Computed values

1. hexagonal Mn3Ge, under biaxial strain of +1.2% in the (11-20) plane: PET-OMat-S (machine-learned potential) ΔE vs. the undeformed cell 0.388 meV per atom, avg. in-plane stress (+ = tension) 0.715 GPa
2. monoclinic Na2YBiTe4 (P2/m, monoclinic), under biaxial strain of +2% in the (100) plane: r2SCAN ΔE vs. the undeformed cell 4.155 meV per atom, avg. in-plane stress (+ = tension) 0.997 GPa
3. MgZn4SeTe4 (Imm2), +1.2% uniaxial strain along [001]: MACE-MPA-0 (machine-learned potential) ΔE vs. the undeformed cell 0.416 meV per atom, tension-positive uniaxial stress 0.384 GPa
4. monoclinic SnPbGe3Si3 (Pm, monoclinic), +1.6% (001) biaxial strain, out-of-plane dimension fixed: r2SCAN ΔE vs. the undeformed cell 6.238 meV per atom, avg. in-plane stress (+ = tension) 2.348 GPa
5. triclinic MgBi4O8 (P-1, triclinic), under biaxial strain of -2% in the (001) plane: PET-OMAD-S+D3(BJ) (machine-learned potential) ΔE vs. the undeformed cell 6.934 meV per atom, avg. in-plane stress (+ = tension) -3.912 GPa
6. hexagonal RbScO2 (P6_3/mmc, hexagonal), uniaxial strain ∥ [1-100]: +1%: r2SCAN ΔE vs. the undeformed cell 0.910 meV per atom, tension-positive uniaxial stress 1.982 GPa
7. tetragonal KMg4SbBi2 (P4/mmm, tetragonal), uniaxial strain ∥ [001]: +2.4%: TM ΔE vs. the undeformed cell 1.899 meV per atom, tension-positive uniaxial stress 0.856 GPa
8. tetragonal ordered MgS0.5Se0.5 (P-4m2, tetragonal), +1.5% (100) biaxial strain, out-of-plane dimension fixed: PET-MAD-S 1.6 (machine-learned potential) ΔE vs. the undeformed cell 4.034 meV per atom, avg. in-plane stress (+ = tension) 1.716 GPa